r2SCAN meta-GGA predicts that Ca4IrAg [C2/c] has a reflectivity at 450 nm of 46 %, a reflectivity at 550 nm of 56 %, a reflectivity at 633 nm of 59 % and a reflectivity at 650 nm of 60 %.

r2SCAN meta-GGA gives Mg2Pt3Al [Cmmm] a reflectivity at 450 nm of 55 %, a reflectivity at 550 nm of 54 %, a reflectivity at 633 nm of 60 % and a reflectivity at 650 nm of 61 %.

r2SCAN meta-GGA predicts that Y2ZrPt2 [P4/mbm] has a reflectivity at 450 nm of 50 %, a reflectivity at 550 nm of 54 %, a reflectivity at 633 nm of 56 % and a reflectivity at 650 nm of 56 %.

r2SCAN meta-GGA gives Sc3Ni2Ag [P4/mmm] a reflectivity at 450 nm of 35 %, a reflectivity at 550 nm of 34 %, a reflectivity at 633 nm of 40 % and a reflectivity at 650 nm of 43 %.

r2SCAN+rVV10 predicts that Ra3Nb2S7 [I4/mmm] has a reflectivity at 450 nm of 34 %, a reflectivity at 550 nm of 27 %, a reflectivity at 633 nm of 23 % and a reflectivity at 650 nm of 22 %.

r2SCAN meta-GGA predicts that LaPtZn4 [Pmma] has a reflectivity at 450 nm of 53 %, a reflectivity at 550 nm of 56 %, a reflectivity at 633 nm of 53 % and a reflectivity at 650 nm of 54 %.

r2SCAN meta-GGA gives Mg2NiPd [Fm-3m] a reflectivity at 450 nm of 54 %, a reflectivity at 550 nm of 63 %, a reflectivity at 633 nm of 63 % and a reflectivity at 650 nm of 63 %.

r2SCAN meta-GGA predicts that Mg2Cu2Al [Immm] has a reflectivity at 450 nm of 71 %, a reflectivity at 550 nm of 60 %, a reflectivity at 633 nm of 65 % and a reflectivity at 650 nm of 66 %.

r2SCAN meta-GGA predicts that Sc3InB4 [Pmmm] has a reflectivity at 450 nm of 42 %, a reflectivity at 550 nm of 42 %, a reflectivity at 633 nm of 44 % and a reflectivity at 650 nm of 45 %.

r2SCAN meta-GGA predicts that PdTi4S8 [C2/m] has a reflectivity at 450 nm of 34 %, a reflectivity at 550 nm of 35 %, a reflectivity at 633 nm of 41 % and a reflectivity at 650 nm of 41 %.

r2SCAN meta-GGA predicts that Y5Ni2Sb [I4/mcm] has a reflectivity at 450 nm of 43 %, a reflectivity at 550 nm of 49 %, a reflectivity at 633 nm of 53 % and a reflectivity at 650 nm of 53 %.

r2SCAN meta-GGA gives SrPd2Ga5 [Immm] a reflectivity at 450 nm of 64 %, a reflectivity at 550 nm of 69 %, a reflectivity at 633 nm of 68 % and a reflectivity at 650 nm of 68 %.

r2SCAN meta-GGA gives Sc2Pd2Si [C2/c] a reflectivity at 450 nm of 42 %, a reflectivity at 550 nm of 49 %, a reflectivity at 633 nm of 56 % and a reflectivity at 650 nm of 57 %.

r2SCAN meta-GGA predicts that HfTiN2 [R-3m] has a reflectivity at 450 nm of 45 %, a reflectivity at 550 nm of 75 %, a reflectivity at 633 nm of 85 % and a reflectivity at 650 nm of 86 %.

r2SCAN meta-GGA gives ScNi7 [P-6m2] a reflectivity at 450 nm of 49 %, a reflectivity at 550 nm of 59 %, a reflectivity at 633 nm of 65 % and a reflectivity at 650 nm of 66 %.

r2SCAN meta-GGA gives YPd14Sb [P4/mmm] a reflectivity at 450 nm of 53 %, a reflectivity at 550 nm of 59 %, a reflectivity at 633 nm of 63 % and a reflectivity at 650 nm of 63 %.